WO(PO4) (space group C2/c)
functional: r2SCAN+U
valence-band hole effective mass at an angle of 10° to the reciprocal axis a*: 2.7 m_0
b-axis hole mass mh,b: 7.3 m_0
effective mass of holes at 10° to the c-axis: 13 m_0

ordered Rb₀.₅K₀.₅RhO₂ (space group No. 187)
functional: r2SCAN
ab-plane hole mass: 5.1 m_0
mh* (∥ c): 9.5 m_0

niobium sulfide NbS₄ (space group No. 15)
functional: r2SCAN+rVV10
valence-band hole effective mass at an angle of 15° to the reciprocal axis a*: 0.36 m_0
effective mass of holes at 15° to the c-axis: 3.0 m_0
b-axis hole mass mh,b: 9.0 m_0

HoBi₂O₄Br (space group No. 123)
functional: r2SCAN
ab-plane hole mass: 1.1 m_0
mh* (∥ c): 0.87 m_0

Rb3SrPu2O9 (space group Cm)
functional: r2SCAN
b-axis hole mass mh,b: 7.8 m_0

BaCeAgSe₂S (space group No. 63)
functional: r2SCAN+rVV10
mh* along a: 40 m_0

gallium sulfide GaS (space group No. 160)
functional: r2SCAN+rVV10
ab-plane hole mass: 2.5 m_0
mh* (∥ c): 0.21 m_0

CaPtNpO6 (space group P-31c)
functional: r2SCAN
ab-plane hole mass: 2.6 m_0
mh* (∥ c): 2.8 m_0

NaHg2Cl5 (space group P1)
functional: r2SCAN+rVV10
b-axis hole mass mh,b: 0.52 m_0
hole effective mass mh* at 6° to the [11̄1] axis: 7.7 m_0

Ge2SiS4 (space group P21/c)
functional: r2SCAN+rVV10
valence-band hole effective mass at an angle of 6° to the reciprocal axis a*: 0.95 m_0
b-axis hole mass mh,b: 3.5 m_0
effective mass of holes at 6° to the c-axis: 5.3 m_0

C14H18CuMo4N10O13 (space group P-1)
functional: r2SCAN+rVV10
effective mass of holes at 13° to the c-axis: 18 m_0
effective hole mass at 17 degrees from the direction perpendicular to the a–c plane: 36 m_0

Nd2MgTiO6 (space group P21/c)
functional: r2SCAN
hole effective mass mh* at 8° from the (001) normal: 2.9 m_0
b-axis hole mass mh,b: 3.4 m_0
hole effective mass mh* at 8° from [100]: 4.5 m_0

CdBr₂·2H₂O (space group No. 12)
functional: r2SCAN+rVV10
effective mass of holes at 26° to the c-axis: 0.71 m_0
hole effective mass mh* at 5° to the [101] axis: 1.2 m_0

SrGdCuTeS2 (space group Cmcm)
functional: r2SCAN+rVV10
mh* along a: 0.23 m_0
mh* (∥ c): 1.2 m_0

InPS₄ (space group No. 112)
functional: r2SCAN+rVV10
ab-plane hole mass: 2.6 m_0
mh* (∥ c): 2.4 m_0

calcium lead manganese fluoride CaPbMn₂F₈ (space group No. 65)
functional: r2SCAN+U
mh* (∥ c): 14 m_0
mh* along a: 15 m_0
b-axis hole mass mh,b: 21 m_0

gold indium sulfide AuInS₂ (space group No. 166)
functional: r2SCAN
ab-plane hole mass: 0.80 m_0
mh* (∥ c): 0.44 m_0

C₁₅H₁₁IO₂S (space group No. 2)
functional: r2SCAN+rVV10
hole effective mass mh* at 3° to the [011] axis: 2.1 m_0
valence-band hole effective mass at an angle of 6° to the reciprocal axis a*: 3.7 m_0
hole effective mass mh* at 15° to the [011̄] axis: 22 m_0

calcium hafnium oxide CaHf₇O₁₅ (space group No. 2)
functional: r2SCAN
hole effective mass mh* at 13° to the [11̄1] axis: 1.4 m_0
hole effective mass mh* at 27° from [100]: 4.8 m_0
effective hole mass at 26 degrees from the direction perpendicular to the a–c plane: 7.7 m_0

barium erbium rhenium nitride BaErReN₄ (space group No. 11)
functional: r2SCAN
b-axis hole mass mh,b: 0.86 m_0
mh* along a: 6.8 m_0
out-of-plane hole effective mass (⊥ ab): 18 m_0

InVF3 (space group C2/m)
functional: r2SCAN+U+rVV10
b-axis hole mass mh,b: 2.0 m_0
mh* (∥ c): 10 m_0

cesium gold bromide Cs₂AuBr₇ (space group No. 139)
functional: r2SCAN+rVV10
ab-plane hole mass: 1.1 m_0
mh* (∥ c): 0.48 m_0

cesium manganese arsenide CsMn₄As₃ (space group No. 123)
functional: r2SCAN
ab-plane hole mass: 0.65 m_0
mh* (∥ c): 48 m_0

C₃H₄KN₉O₃ (space group No. 2)
functional: r2SCAN+rVV10
hole effective mass mh* at 8° to the [110] axis: 15 m_0
hole effective mass mh* at 6° to the [11̄0] axis: 45 m_0